First-principles data

According to PBE0@PBE, GeCSi2O8 (C2, #5) has a calculated band gap of 7.6 eV. At the GGA-PBEsol level, a 2D form of InSbTe2Se (remark: doubtful) shows an ionization energy of 5.4 eV. In the lab, InF3 (VF3 type, R-3c) at ambient pressure shows a = 5.419, c = 14.43 Å. At the r²SCAN level, InF3 (R-3c) (at 10 GPa) (remark: doubtful) shows a lattice constant c of 14.54 Å. According to MACE-MPA-0 (machine-learned potential), Cs2MnTe2 (Ibam) (-3% uniaxial strain along [010]) has an energy relative to the unstrained cell of 2.599 meV/atom and a uniaxial stress, positive in tension of -0.646 GPa.